We ran HSE06 on Ti<sub>i</sub> in ordered Hf<sub>0.5</sub>Zr<sub>0.5</sub>O<sub>2</sub> (space group P-1) (ordered structure, atoms exchanged with the bulk elements) (remark: a lower state may be missing; a hybrid suits this metal reservoir poorly; not checked against measurements) and found that its formation energy at the VBM for charge state -1 is 8.16 eV and its formation energy at the VBM for charge state -2 is 13.48 eV. When a Ga atom (bonded to 4 O; 2.30 Å from the defect) at an O vacancy with one H 3.7 Å away (charge -1; as H on metal; the missing O was bonded to 2 Ga and 1 Zn; the metals nearest to the vacant site are Zn at 1.4 Å, In at 1.9 Å, Zn at 2.3 Å, Ga at 3.0 Å and Zn at 3.3 Å) in amorphous 1:1:2 indium-gallium-zinc oxide is calculated with HSE06 on r2SCAN geometries (remark: such values missed their lab check; a learned potential made the glass; metals trap two of the electrons, and in HSE06 such forms are almost never as stable as charge +1), the ⁷¹Ga quadrupolar coupling constant C_Q is 22.7 MHz.